At the r2SCAN+rVV10 level, the (10-10) surface of La3AgSiS7 (space group #173) shows an electron affinity at the semilocal level of 3.69 eV and a semilocal IP of 5.90 eV.